We ran DD-r2SCANH+SOC on Al2 As1 Ga1 P2 (I-4m2, tetragonal) and found that its computed band gap E_g is 2.36 eV. We ran GW (G0W0 from r2SCAN) on 2H-SnS2 (P-3m1) and found that its computed band gap E_g is 2.49 eV. Measurements on SnS2 (P-3m1) find a band gap of 2.1 eV (n-type). We ran r2SCAN+D4 on Sr2CuZnO4 (P4/mmm) (+2% biaxial strain in the (001) plane) and found that its computed band gap E_g is 0.00 eV. We ran r2SCAN50 on S3 Se3 Sn1 W2 (Cm, monoclinic) and found that its computed band gap E_g is 2.62 eV. We ran r2SCAN0 on Cu2 Sr1 Te2 (Fmmm, orthorhombic) and found that its computed band gap E_g is 2.07 eV. When Al4 S2 Se3 (C2/m, monoclinic) is calculated with DFT (r2SCAN), the computed band gap E_g is 0.00 eV. When Rb4 Sb2 Zn1 (R-3m, rhombohedral) is calculated with DD-RSH-CAM, the computed band gap E_g is 1.78 eV. We ran DFT (LDA) on Ga3 Ir1 La1 (Fmm2, orthorhombic) and found that its computed band gap E_g is 0.00 eV. We ran MN15-L on V2Al3 (C2/m) and found that its computed band gap E_g is 0.00 eV. We ran hybrid DFT (HSE06) on Hf1 N1 Sc1 Sn1 (P-3m1, trigonal) and found that its computed band gap E_g is 0.00 eV. When YCuSnSe2S (Cc) is calculated with B3LYP, the computed band gap E_g is 2.48 eV. We ran DFT (r2SCAN) on BaMg2S3 (Immm) and found that its computed band gap E_g is 2.40 eV.